Simulation summary

With rev-vdW-DF2, we obtain for the band of the Mo-N stretch of N bonded to Mo and Si (mixed with the twist of NH2 bonded to two Si; Si-N stretch of N bonded to Mo and Si; one mode per cell) at the reacting site after the step N-H* + MoCl5 → N-MoCl4* + HCl on β-Si3N4(0001) with NH2 and NH coverages of 6.0 and 6.0 nm⁻² (1.5 nm² cell) (remark: other bonds also changed, which the equation doesn't show; the product may have lower forms) a mean length of the stretching bonds of 1.737 Å.

Calculations on one He atom on free-standing monolayer 1T-HfS2 with one S vacancy in the upper face (at the transition state for passing through) with r2SCAN+rVV10 yield a widening of the opening (mean in-plane move of the nearest S atoms away from the guest) of 0.23 Å.

With DFT-HSE06, we obtain for Mg_Al-Mg_Al in α-Al2O3 (space group R-3c) (charge 0, spin 1, about Ci symmetry, nucleus: O with 3 Al at 1.82 to 1.94 Å and 1 Mg at 1.94 Å, 2.86 Å from the atom with the most spin, mean of 2 alike) a principal ¹⁷O hyperfine value (smallest in size) of 0.90 MHz, a principal ¹⁷O hyperfine value (middle in size) of 1.83 MHz, a principal ¹⁷O hyperfine value (largest in size) of -6.09 MHz and a core-polarization part of the isotropic ¹⁷O hyperfine coupling of 2.23 MHz.

With r2SCAN ΔSCF, we obtain for an In atom (neighbours O at 2.05, 2.07, 2.13, 2.16 and 2.17 Å; nearest metal Ga at 3.07 Å) in amorphous indium gallium zinc oxide with an atomic ratio of In:Ga:Zn = 1:3:6 (defect-free, quenched sample 8) (remark: not checked against measurements; a learned potential made the glass) a core-level In 3d binding-energy shift (relative to its element's mean in the defect-free film) of -0.29 eV.

Calculations on Rh diffusion via vacancies in NbB2 (space group P6/mmm) (on Nb's site, paired with a vacancy of Nb) with RPBE on r2SCAN geometries (remark: not checked against measurements) yield a solute-vacancy binding energy (positive if they attract) of -0.04 eV.

Calculations on an O atom (bonded to 3 Ga; 2.94 Å from the defect) at interstitial H (charge -1; as a hydroxyl; nearest metals Ga at 2.4 Å, Ga at 2.5 Å, Ga at 2.5 Å, Ga at 2.7 Å and Ga at 2.8 Å) in amorphous In-Ga oxide (In:Ga = 1:5) with LAK on r2SCAN geometries (remark: such values missed their lab check; a learned potential made the glass; metals trap two of the electrons, and in HSE06 such forms are almost never as stable as charge +1) yield a quadrupole coupling C_Q of ¹⁷O of 4.88 MHz.

With HISS + transition-state theory with a kT/h prefactor, we obtain for an N vacancy near the interface of Al2SiO5 on GaN(0001) (4.1 Å into the GaN from interface 1, the Ga face, (0001), of GaN against Al2SiO5, total charge +1, reaction: the N vacancy + H2 → 2 H on its cations) (remark: one path at one site in one model; the H2 is bound to the site; more than one step, with one saddle converged; not checked against measurements) a log10 of the zero-point-corrected reverse rate per second (at 125 °C) of -12.8 and a log10 of the zero-point-corrected reverse rate per second (at 400 °C) of -2.0.

Calculations on a Ga atom (bonded to 5 O; 3.69 Å from the defect) at an O vacancy holding one H (charge -1; as H on metal; the missing O was bonded to 2 Ga; nearest metals Ga at 1.9 Å, Ga at 2.3 Å, Zn at 2.6 Å, Ga at 2.9 Å and Zn at 3.0 Å) in amorphous indium gallium zinc oxide with an atomic ratio of In:Ga:Zn = 1:4:1 with DFT-r2SCAN (remark: such values missed their lab check; a learned potential made the glass; metals trap two of the electrons, and in HSE06 such forms are almost never as stable as charge +1) yield a quadrupole coupling C_Q of ⁷¹Ga of 14.2 MHz and a field-gradient asymmetry η of 0.34.

With DFT-r2SCAN, we obtain for Cu on the Ni sublattice at the Σ3 (111)[1-10] symmetric tilt GB of CaF2-type NiSi2 (one solute atom per 0.88 nm²) (remark: not checked against measurements) a segregation energy from a substitutional site in bulk NiSi2 (negative if bound) (most stable site) of -0.77 eV.

With detailed balance with unit sticking on RPBE//rev-vdW-DF2, we obtain for CH2CHCCH on the Si/Ti-terminated (0001) surface of Ti5Si3 (remark: the same calculation in rev-vdW-DF2 missed its lab check on binding energies; the program warned about an electronic state) a log10 of the desorption rate constant in s⁻¹ (200 °C) of -16.7, a log10 of the desorption rate constant in s⁻¹ (300 °C) of -10.5 and a log10 of the desorption rate constant in s⁻¹ (400 °C) of -6.1.

With ωB97M-V//r2SCAN+rVV10, we obtain for the ligand transfer F* + NbCl5 → Cl* + NbFCl4, which hands Cl to a top Al atom (originally bonded to 5 F) on α-AlF3(01-12) at the pentacoordinated surface site (1.92 nm² cell) (remark: not checked against measurements) an adsorption energy before reaction (negative if bound) of -1.75 eV.

With PBEsol on HSE06 geometries, we obtain for Si_C-B_C in 4H-SiC (4H polytype, charge 0, spin 1/2, on the quasi-cubic site of C and the quasi-cubic site of C, about C1 symmetry, nucleus: Si with 4 Si at 2.16 to 2.20 Å, part of the defect, 2.95 Å from the atom with the most spin) (remark: the isotropic part lacks core polarization) an isotropic ²⁹Si hyperfine coupling a of -37.9 MHz and an axial ²⁹Si hyperfine coupling b (A∥ = a + 2b) of -27.0 MHz.

With DFT-HSE06, we obtain for nitrogen on the oxygen site near the interface of a-Al2O3 on a-InGaZn4O7 (5.2 Å into the amorphous Al2O3 from interface 1, at a site bonded to 3 Al) (remark: one site in one model) a net spin moment (charge state 0) of 1 μB, a length of the N atom's shortest bond, to Al (charge state 0) of 1.858 Å, an intrinsic atomic orbital (IAO) charge of the N atom (charge state 0) of -0.77 e and a largest Hirshfeld spin of one atom, on N (charge state 0) of 0.69 μB.

Calculations on a HfSSe (S-Hf-Se from the bottom) on ZrS2 bilayer in AbC BcA stacking (sites lettered from the bottom, anions in capitals, strained to a common lattice) with optB86b-vdW (remark: not checked against measurements) yield a valence band maximum relative to the vacuum above of -5.846 eV and a conduction band minimum relative to the vacuum above of -5.489 eV.

With r2SCAN+rVV10, we obtain for initially bare anatase TiO2(001), after replacing 7.0 O per nm² by S (1.28 nm² cell) (remark: the starting surface has a lower form) a mean Bader charge (added S bonded to 2 Ti) of -0.87 e and a mean S-Ti bond length (added S bonded to 2 Ti) of 2.289 Å.

With DD-PBE0 on HSE06 geometries, we obtain for Sc on Mg's site next to a vacancy of Mg in MgO (space group Fm-3m) (charge 0, spin 1/2, about Cs symmetry, nucleus: Sc with 6 O at 2.03 to 2.18 Å, part of the defect, 4.59 Å from the atom with the most spin) (remark: HSE06, which gave the structure, may spread the hole too far) a net spin on the atom (in its Voronoi cell) of 0.000 electrons.

Calculations on the HF + SiF3(AsH2) reaction yielding SiF4 + AsH3 in water (undissociated molecules at 1 mol/L in pure water, no explicit solvent) with r2SCAN-D4/SMD//B3LYP-D4 (remark: checked against only a few measurements; the continuum hydrates HF too weakly) yield a Gibbs energy of reaction at 25 °C of -97.6 kJ/mol.

Calculations on V_Ge-P_Ge in diamond-cubic Ge (at the measured lattice, charge 0, spin 1/2, about Cs symmetry, nucleus: Ge with 3 Ge at 2.46 to 2.48 Å, with the most spin) with PBEsol on HSE06 geometries (remark: probably depends on the cell's size; sensitive to the k-mesh; rough, as it's sensitive to the k-mesh; the isotropic part lacks core polarization) yield an isotropic ⁷³Ge hyperfine coupling a of -120 MHz and an axial ⁷³Ge hyperfine coupling b (A∥ = a + 2b) of -8.99 MHz.

With ωB97M-V/SMD//B3LYP-D4, we obtain for the second intermediate in the aqueous cleavage of the Si-O bond of Si(OH)3-OAl(OH)3⁻ (a cluster model of a silicate of Al) by F⁻ (3 further explicit waters, etchant at 1 mol/L, associative path; at this point: adduct) (remark: continuum solvation is poor at so high a charge) a Si-O Wiberg bond order (bond to the leaving group) of 0.46, an intrinsic atomic orbital charge on the central Si of 1.90 e, an intrinsic atomic orbital charge on the leaving O of -0.86 e and a Si-F Wiberg bond order (new bond) of 0.48.

Calculations on Zn-Ti co-doped wurtzite GaN with 8.33% Zn and 8.33% Ti on the cation sites ((0001) film at -2% biaxial strain, one quasi-random Ga40Zn4Ti4N48 cell, uniform polarization reversal through the layered hexagonal structure) with DFT (LDA) (remark: the same calculation in r2SCAN+rVV10 missed its lab check; real films switch at far lower fields) yield an intrinsic coercive field from the path's steepest slope (forward) of 46.2 MV/cm and an intrinsic coercive field from the path's steepest slope (backward) of 44.9 MV/cm.

Calculations on AlH3(N(CH3)3) adsorbed on Al-terminated Al3Ti(110) precovered with 6.4 I per nm² (1.4 nm² cell) with rev-vdW-DF2 (remark: an adsorbed state may be short-lived; the layer has a lower arrangement that the search missed) yield a shortest bond from adsorbate Al to surface Al of 2.98 Å, a shortest bond from adsorbate H to surface Al of 1.76 Å, a shortest bond from adsorbate H to surface Ti of 1.86 Å, a Al-N bond length within the adsorbate of 2.12 Å, a C-N bond length within the adsorbate of 1.49 Å and a longest Al-H bond length within the adsorbate of 1.87 Å.

Calculations on a N_O center in zircon (ZrSiO4) (net spin 1 μB at charge +4 and 2 μB at charge +3) with DD-r2SCAN (remark: it has rearranged away from the named sites; the same atoms are lower as another defect; one charge is never the lowest (negative U); such values missed their lab check) yield a vertical emission energy if radiative (electron capture at charge +4) of 3.71 eV and a vertical photoionization energy (hole release from charge +4) of 3.97 eV.

Calculations on V_O-Si_Y in cubic Y2O3 (space group Ia-3) (charge +3, on the Y site with 6 O at 2.25 to 2.33 Å, atom: Si with 4 O at 1.67 to 1.69 Å, part of the defect) with r2SCAN ΔSCF (remark: such values missed their lab check; the frozen core may make Si's shifts 10 to 20% too large) yield a core-level Si 2p binding-energy shift (relative to Si on Y's site at charge +1) of 0.48 eV, an initial-state part of the Si 2p shift (relative to Si on Y's site at charge +1) of 0.45 eV and a final-state (screening) part of the Si 2p shift (relative to Si on Y's site at charge +1) of 0.03 eV.

With r2SCAN+rVV10 on rev-vdW-DF2 geometries, we obtain for an ordered monolayer of the carboxylic acid C12H24O3 (R-COOH → RCOO* + ½ H2, R = 11-hydroxyundecyl) on Al(111) (clean surface) (remark: this kind of calculation missed its lab check) a packing density with the lowest energy per molecule (out of 3.63, 4.15 and 4.84) of 4.84 molecules/nm².